Computed values

Q: What does PBEsol on rescaled r²SCAN geometries give for (10$\bar{1}$0) cleavage with C replacing N atoms at the fracture plane in TaN (P$\bar{6}$m2) (WC structure type, 2.95 C/nm² = 1 per 4 primitive 2D cells, no net cell charge, interplanar spacing at the cut 1.70 Å, terminations N and Ta on the two faces) (remark: not checked against measurements; may be of another magnetic state; the clean faces are a reconstruction, which may need heat to form)?
A: The change in relaxed cleavage energy per carbon atom (energy of segregation from the crystal to the cleaved surface, negative means embrittlement) is 0.32 eV, the relative change in relaxed W$_{sep}$ vs. the pure crystal is 3.6 % and the relaxed W$_{sep}$ (total for the two surfaces) is 4.35 J m⁻².